DFT results

Within r2SCAN+rVV10, the reaction Ge-Se + H2 → Ge-H + H-Se of one molecule with one Ge-Se bond in a-GeSe (at one 2.38 Å bond picked as typical, with the attacked Ge bonded to 2 Se and 2 Ge, and the leaving Se to 2 Ge at an angle of 105° to the bond, at the transition state) (remark: a learned potential made the glass; other bonds change too) is found to have an interatomic distance from the attacked Ge center to the leaving-group Se of 2.67 Å, a d(Ge–H) between the attacked atom and the attacking atom from the molecule of 2.30 Å, a H(attacking)–H(transferred) distance of 2.00 Å and a d(Se_leaving–H_transferred) of 1.48 Å. The reaction Ge-Se + HF → Ge-F + H-Se of one molecule with one Ge-Se bond in a-GeSe$_{2}$ (molecule alongside, prior to cleavage of one 2.56 Å bond chosen for its low-lying saddle point, between the attacked Ge (bonded to 2 Se) and the leaving Se (bonded to 2 Ge, angle at Se 111°)) was studied in r2SCAN+rVV10 (remark: a learned potential made the glass), where its interatomic distance from the attacked Ge center to the leaving-group Se equals 2.62 Å, its distance between the attacked Ge and the F of the molecule equals 3.23 Å, its distance between the F of the molecule and the transferred H equals 0.97 Å and its d(Se_leaving–H_transferred) equals 2.09 Å.